First-principles data

| crystal | symmetry | system | theory | remark | result |
|---|---|---|---|---|---|
| iron bismuth fluoride FeBi$_{2}$F$_{8}$ | C2/m, no. 12 | (010)-oriented surface, t$_{film}$ = 3.7 Å | HISS | - | magnetic moment per atom 0.36 μ_B/atom |
| RuRhCo intermetallic | I4mm, no. 107 | (110)-oriented surface, t$_{film}$ = 9.3 Å | HSE06 | - | density of states within about 0.2 eV of the Fermi energy 0.578 states/eV per atom; spin polarization P close to the Fermi level -12.91 %; maximum site-projected spin moment 2.239 μB |
| NbMnRuIr intermetallic | F-43m, no. 216 | (110)-oriented surface, t$_{film}$ = 8.7 Å | LDA | doubtful: it includes the strain energy of another functional's geometry | specific surface energy 2.60 J/m2 |
| CoSi | P21/c | Mn substituting for Co, 1 in 16 | r²SCAN | - | density of states within about 0.4 eV of the Fermi energy 0.251 states/eV per atom; spin polarization P close to the Fermi level -20.66 %; total spin magnetic moment of the cell 1.698 μB; maximum site-projected spin moment 1.037 μB |
| ordered Cd$_{0.6}$Zn$_{0.4}$Se$_{0.4}$Te$_{0.6}$ | R3m, no. 160 | (11-20)-oriented surface, t$_{film}$ = 6.5 Å | HISS | - | CBM depth below vacuum 3.52 eV |
| CoPt$_{3}$ intermetallic | P4/mmm, no. 123 | - | PBEsol | - | polycrystalline longitudinal elastic wave velocity v$_{l}$ 4.610 km/s; polycrystalline shear wave velocity 2.317 km/s; Debye characteristic temperature from elastic data 321.1 K |
| zirconium iridium phosphide Zr$_{2}$IrP | P2$_{1}$/m, no. 11 | (001)-oriented surface, t$_{film}$ = 7.1 Å | HSE06 | - | work function φ 2.42 eV |
| Ti7As2S2 | Imm2 | Se substituting for S, 1 in 6 | LDA | - | density of states within about 0.4 eV of the Fermi energy 0.690 states/eV per atom |
| Pb$_{3}$SnS$_{2}$Se$_{2}$ | P4/mmm, no. 123 | (110)-oriented surface, t$_{film}$ = 8.9 Å | LDA | - | CBM depth below vacuum 3.87 eV |
| Mg3WO6 | P21/c | Ta substituting for W, 1 in 4 | r²SCAN | - | total spin magnetic moment of the cell 1 μB; maximum site-projected spin moment 0.222 μB |
| Fe15Ni | Pm-3m | - | OFR2 | - | density of states within about 0.4 eV of the Fermi energy 0.888 states/eV per atom; spin polarization P close to the Fermi level -6.61 %; maximum site-projected spin moment 2.551 μB |
| Tl$_{2}$S$_{2}$Te | Cmc2$_{1}$, no. 36 | (110)-oriented surface, t$_{film}$ = 11.9 Å | mTASK | - | calculated smallest valence-to-conduction band gap at the same k-point 2.191 eV |
| Pd$_{3}$Ag$_{2}$Sn intermetallic | Cmmm, no. 65 | - | vdW-DF | - | density of states within about 0.2 eV of the Fermi energy 0.261 states/eV per atom |
| ScRhAu$_{2}$ intermetallic | I4/mmm, no. 139 | zirconium replacing scandium (Zr$_\text{Sc}$), site fraction 1/9 | r²SCAN | - | ΔE$_{sub}$ -0.07 eV |
| yttrium aluminum germanide YAlGe | I4/mmm, no. 139 | neutral germanium-on-aluminum antisite defect (Ge$_\text{Al}$), 30 atoms per supercell | r²SCAN | - | density of states within about 0.4 eV of the Fermi energy 0.388 states/eV per atom |
| Rb2PdH4 | P42/mnm | Au substituting for Pd, 1 in 8 | PBEsol | - | total spin magnetic moment of the cell 0.981 μB; maximum site-projected spin moment 0.011 μB |